DFT results

δ-Ni2Al3 (P-3m1) by r2SCAN meta-GGA → field gradient Vzz (Ni) -0.20 ×10²¹ V/m², field gradient's asymmetry (Ni) 0.00, quadrupole coupling size (Ni) 0.794 MHz, highest NQR line (Ni) 0.397 MHz